Computed values

A surface Ru atom (bonded to 6 Al and 4 Ru, and to 2 C and Co of the adsorbate; 0.1 Å above the adsorbate-free surface's top heavy atom) beside reacted dicobalt hexacarbonyl tert-butylacetylene (split into C10H9Co2O4 (on Al and Ru), 2 × CO (on Ru) and H (on Ru)) on bare RuAl(110) surface (at a coverage of 1.00/nm²) was studied in r2SCAN+rVV10 (remark: other products may be lower), where its shortest bond length Ru-Al equals 2.54 Å, its longest bond length Ru-Al equals 2.70 Å, its shortest bond length Ru-Ru equals 2.93 Å, its longest bond length Ru-Ru equals 3.08 Å, its shortest bond length Ru-C (to the adsorbate) equals 2.06 Å and its longest bond length Ru-C (to the adsorbate) equals 2.09 Å.